Calculated properties

Calculations on a pair made of a boron vacancy defect and substitutional magnesium on the boron site (v_B–Mg_B) in c-BN (charge -1, spin 1/2, about C1 symmetry, nucleus: N with 4 B at 1.56 to 1.58 Å, 2.43 Å from the atom with the most spin) with hybrid DFT (HSE06) (remark: the ground state is unsure) yield a l = 1 component of the spin population in the atom's PAW sphere of 0.033 electrons.

Calculations on a pair made of substitutional titanium on the silicon site and substitutional scandium on the silicon site (Ti_Si–Sc_Si) in 4H-SiC (4H polytype, charge -1, on the Si site with 4 C at 1.88 to 1.89 Å, atom: Ti with 4 C at 1.92 to 2.03 Å, part of the defect) with PBEsol ΔSCF on r2SCAN geometries (remark: such values missed their lab check, which had only other elements) yield a Ti 2p binding energy minus that of titanium substituting for silicon in charge state 0 of -0.62 eV.

Calculations on a Zn atom (bonded to 5 O; to 4 O without the defect; 2.43 Å from the defect) at interstitial H (charge -1; as a hydroxyl; nearest metals Zn at 2.4 Å, Zn at 2.5 Å, Zn at 2.8 Å, Zn at 2.8 Å and Zn at 2.8 Å) in amorphous InZnO_x (In/Zn = 1/1) with LAK on r2SCAN geometries (remark: such values missed their lab check; a learned potential made the glass; it may ionize in a larger cell; metals trap two of the electrons, and in HSE06 such forms are almost never as stable as charge +1) yield a ⁶⁷Zn quadrupolar coupling constant C_Q of -5.6 MHz.

With r2SCAN with HSE06 band edges, we obtain for substitutional chromium on the aluminum site (Cr_Al) in cubic AlGa7As8 [F-43m] (an ordered alloy) (remark: spin-orbit coupling matters here, and is left out; less sure for a partly filled d or f shell; this method missed its lab check) a (0/+1) charge transition level above the VBM of 0.33 eV, a (0/+1) charge transition level below the CBM of 1.15 eV, a (−1/0) charge transition level above the VBM of 0.88 eV and a (−1/0) charge transition level below the CBM of 0.61 eV.

Calculations on gaseous Se(NH2)(NEt2)⁻ (doublet, anion of: amido(diethylamido)selenium) with ωB97X-D3(BJ) (remark: the ion is at best metastable) yield a Hirshfeld atomic charge of Se of -0.18 e, a Hirshfeld fragment charge of the amide (NH2) ligand of -0.31 e, a Hirshfeld fragment charge q(NEt2) of -0.51 e, a Hirshfeld atomic spin population of selenium of 0.43, a Hirshfeld spin on NH2 of 0.28 and a Hirshfeld α − β electron population on the N(CH₂CH₃)₂ ligand of 0.29.

With DD-RSH-CAM, we obtain for substitutional tellurium on the selenium site (Te_Se) in cubic Zn3MgSe4 [P-43m] (an ordered alloy) (remark: a charge may not be stable) a (0/+2) charge transition level above the VBM of 0.21 eV and a (0/+2) charge transition level below the CBM of 3.16 eV.

With r2SCAN ΔSCF on r2SCAN+rVV10 geometries, we obtain for an O atom (bonded to N of the surface) of reacted O3 (split into HO2 (with H from the slab, on Hf) and H2NO (with NH2 from the slab, with no bond to the surface)) on aminated monoclinic HfO2(001), with 3.8 bridging NH2 and 3.8 bridging OH per nm² (coverage 0.95 per nm²) (remark: not checked against measurements; the surface is metastable, as it has a lower form; other products may be lower; less sure, as electrons probably drifted into a level that the hole pulls down) a ΔBE(O 1s) vs. O bonded to O in O3(g) of -4.49 eV and a final-state contribution ΔE_final to the O 1s BE shift from O bonded to a neighboring O in gaseous O3 of -2.28 eV.

With r2SCAN on HSE06 geometries, we obtain for a pair made of oxygen in an interstitial position and a substitutional sulfur impurity (O_i–S_Ge) in α-Ge (at the measured lattice, charge +1, spin 1/2, about C1 symmetry, nucleus: Ge with 4 Ge at 2.44 to 2.45 Å, 3.94 Å from the atom with the most spin) (remark: the isotropic part lacks core polarization) an isotropic ⁷³Ge hyperfine constant of -20.6 MHz and a ⁷³Ge axial hyperfine parameter b (defined by A∥ = a + 2b) of -1.34 MHz.